Computed values

* clean Ru(0001) vs. amorphous SiO₂ with 4.1 OH/nm², initial uptake of tricarbonyl(1,3-cyclohexadiene)ruthenium after the inhibitor 3-hexyne (100 Pa; a full layer wherever it stays), under 10 Pa of precursor: transition-state theory on r2SCAN+rVV10 (no better than guessing on published processes) (remark: this method missed its lab check on sticking probabilities; first steps on ideal surfaces, not a film's selectivity; one patch of a glass that a learned potential made; the limits are for a further step that takes 1 s or no time; the slab has a lower form; this approach missed its lab check on selectivity; uptake on Ru(0001) is rough; uptake on SiO2 may be too low) lower estimate of log10 of the relative uptake rate, Ru(0001) vs. SiO₂, at T = 150 °C -14.9, lower estimate of log10 of the relative uptake rate, Ru(0001) vs. SiO₂, at T = 250 °C -12.5, lower estimate of log10 of the relative uptake rate, Ru(0001) vs. SiO₂, at T = 350 °C -11.2, upper bound for the uptake rate on Ru(0001) relative to that on SiO₂, as log10, at 150 °C -7.1, upper bound for the uptake rate on Ru(0001) relative to that on SiO₂, as log10, at 250 °C -3.8, upper bound for the uptake rate on Ru(0001) relative to that on SiO₂, as log10, at 350 °C -4.1